Calculated properties

formula, symmetry, case, functional, remark, result, measured
orthorhombic NiFe, Pmmn, (001) in-plane biaxial strain of -1%, DFT (PBEsol), -, maximum distance from Fe to its first-shell neighbors 2.600 angstrom; (001) out-of-plane strain 0.925 %, -
perovskite TiFeO3, Pnma, -, DFT (PBE), not the ground state, largest on-site spin moment 3.596 μB, "TiFeO3 (ilmenite, R-3): ordered moment = 4 μB (for Fe)"
tetragonal RbScRu2O6, I-42m, same cell size and shape as KScRu2O6, DFT (PBEsol), -, average DOS within approximately ±0.2 eV of the Fermi level 0.590 states/eV per atom, -
hexagonal Na3Sb, P63/mmc, +2% uniaxial strain along [1-100], PET-OMat-S (machine-learned potential), without LO-TO splitting, ω_max(Γ) 190 cm-1, -